Calculations on a Ga atom (bonded to 5 O at 1.91 to 2.00 Å) in a-In-Ga-O (cation ratio In:Ga = 1:5) (defect-free, quenched sample 6) with r²SCAN (remark: such values missed their lab check; a learned potential made the glass) yield a C_Q(⁷¹Ga) of 14.6 MHz and an EFG asymmetry parameter η of 0.87.
Calculations on a Ga atom (bonded to 5 O; 3.65 Å from the defect) at interstitial H (charge -1; as H on metal; nearest metals In at 1.8 Å, In at 2.1 Å, Ga at 2.7 Å, In at 3.2 Å and Ga at 3.4 Å) in a-In-Ga-O (cation ratio In:Ga = 1:1) with r²SCAN (remark: such values missed their lab check; a learned potential made the glass; usually not the lowest form at this charge; includes a lasting rearrangement of the glass) yield a C_Q(⁷¹Ga) of -11.0 MHz and an EFG asymmetry parameter η of 0.63.
With r²SCAN, we obtain for a Ga atom (bonded to 4 O at 1.82 to 1.88 Å) (the 3rd highest in coupling of 4 such) in a-Ga-Zn-O (cation ratio Ga:Zn = 2:1) (defect-free, quenched sample 3) (remark: such values missed their lab check; a learned potential made the glass) a C_Q(⁷¹Ga) of -13.1 MHz and an EFG asymmetry parameter η of 0.65.
With LAK on r2SCAN geometries, we obtain for a Ga atom (bonded to 4 O; 3.82 Å from the defect) at interstitial H (charge -1; as a hydroxyl; nearest metals Zn at 2.4 Å, In at 2.5 Å, Zn at 2.7 Å, In at 2.9 Å and In at 3.0 Å) in amorphous In-Ga-Zn oxide (In:Ga:Zn = 2:1:2) (remark: such values missed their lab check; a learned potential made the glass; it may ionize in a larger cell; metals trap two of the electrons, and in HSE06 such forms are almost never as stable as charge +1) a C_Q(⁷¹Ga) of 17.2 MHz.